{"formula": "Al(CH₃)₃* dissociation into Al(CH₃)₂* and CH₃* on Cl-precovered Rh(211) (5.6 Cl/nm²)", "case": "periodic surface cell of 1.07 square nanometres", "xc": "harmonic transition-state theory on r2SCAN+rVV10//rev-vdW-DF2", "remark": "the same calculation in rev-vdW-DF2 missed its lab check on clean surfaces' barriers; the saddle has no imaginary mode on a rigid slab; the layer rearranges into a higher form than its reference, and a lower one may exist; the slab's lower magnetic state isn't used; may be too fast, as any rise to the separated fragments isn't counted", "log10 of the reactive sticking probability at 300 °C, assuming no blocking by the layer": 0.0}
{"formula": "the reaction CH3CH2I* → C2H5* + I* on Ru(0001) precovered with 1.3 dmbd per nm²", "case": "1.59 nm² cell, dmbd: 2,3-dimethylbutadiene", "xc": "harmonic transition-state theory on RPBE//rev-vdW-DF2", "remark": "any barrier to entering the layer is left out; further bonds break past the saddle", "log10 of the reactive sticking probability at 300 °C, assuming no blocking by the layer": -2.7}